1. tetragonal TiLiO2 (space group I4_1/amd): GGA-PBEsol magnetic moment 0.00 μB per atom
2. monoclinic Bi4Rb5 (space group C2/m): r2SCAN+rVV10 magnetic moment 0.00 μB per atom
3. orthorhombic NiThC2 (space group Amm2): r²SCAN magnetic moment 0.00 μB per atom
4. cubic HgCsSb (space group P2_13): GGA-PBEsol magnetic moment 0.00 μB per atom
5. Er2MgCdGa6 (space group Imm2): r²SCAN (remark: 4f moments left out) magnetic moment 0.00 μB per atom
6. trigonal ThGaSbO6 (space group P312): BEEF-vdW magnetic moment 0.00 μB per atom
7. hexagonal PbCuAc (space group P6_3/mmc): r²SCAN magnetic moment 0.00 μB per atom
8. tetragonal W2Si (space group I4/mcm): r²SCAN magnetic moment 0.00 μB per atom